| Formula | Space group | System | Method | Remark | Result |
|---|---|---|---|---|---|
| HgCdSSe | P3m1 | - | Stillinger-Weber (force field) | - | C44 24.96 GPa; ν (Hill average) 0.299; aggregate compressional wave velocity V_P 3.808 km/s; transverse acoustic velocity v_T in polycrystalline form 2.038 km/s; elastic-constant Debye temperature T_D 227.8 K |
| In2Mn7O6 | #12 | - | PET-OMat-S (machine-learned potential) | - | G_Hill 19.01 GPa; Hill-averaged Young's modulus 51.65 GPa; ν (Hill average) 0.359; aggregate compressional wave velocity V_P 4.122 km/s; transverse acoustic velocity v_T in polycrystalline form 1.934 km/s; elastic-constant Debye temperature T_D 260.1 K |
| In3Ir4Fe | #123 | +1.2% (001) biaxial strain | PBEsol+DMFT | - | theoretical bandgap energy 0.00 eV |
| Cd4GeSiO8 | #10 | +1.6% (010) biaxial strain | GW (G₀W₀@PBE) | - | theoretical lowest direct band-gap energy E_dir 1.513 eV |
| Sb6TeO12 | R-3 | - | HLE16 | doubtful | average electron effective mass 2.79 mₑ |
| C8H10 | #61 | -4.5% (100) biaxial strain | PET-OMat-S+D3(BJ) (machine-learned potential) | doubtful: it relaxed to a cell whose proportions differ from the given one's by over 8% | strain energy E_s 1.273 meV atom⁻¹; average of the two in-plane principal stresses (tension taken as positive) -0.412 GPa |
| PdSr3Ca | #107 | in the BaSr3Pd lattice | r2SCAN | - | DOS near E_F (about ±0.2 eV) 0.736 states/eV per atom; G_Hill 9.69 GPa; Hill-averaged Young's modulus 23.04 GPa; C11 30.16 GPa; C12 8.77 GPa; C13 5.22 GPa |
| SnCdO2 | #31 | +0.75% [010] uniaxial strain | r2SCAN+rVV10 | - | unit cell dimension a 3.263 Å; lattice constant b 11.38 Å; c lattice constant 3.347 Å; density 7.032 g/cm³; average distance from each atom to its closest neighbor 2.246 Å; d_min(Sn–first shell) 2.161 Å |